Task: estimate the r²SCAN on HSE06 geometries result for a Fe<sub>Hf</sub> center in monoclinic ordered Hf<sub>0.5</sub>Zr<sub>0.5</sub>O<sub>2</sub> (space group No. 7) (polar orthorhombic phase, Hf and Zr in alternate (001) planes, charge 0, spin 3, about C1 symmetry, nucleus: Zr with 7 O at 2.02 to 2.29 Å, 3.69 Å from the atom with the most spin) (remark: hardly checked against measurements for such a metal; a lower, rearranged state exists; the isotropic part lacks core polarization; in a test radical the isotropic part was over 25% off the all-electron value).
Answer: axial hyperfine parameter b of ⁹¹Zr (defined by A∥ = a + 2b) -0.30 MHz

Q: What does r²SCAN on HSE06 geometries give for interstitial F next to interstitial H in monoclinic ZrO2 (space group P21/c) (charge +1, spin 1/2, about C1 symmetry, nucleus: Zr with 7 O at 2.06 to 2.27 Å, 3.06 Å from the atom with the most spin) (remark: the isotropic part lacks core polarization; in a test radical the isotropic part was over 25% off the all-electron value)?
A: The axial hyperfine parameter b of ⁹¹Zr (defined by A∥ = a + 2b) is -0.13 MHz.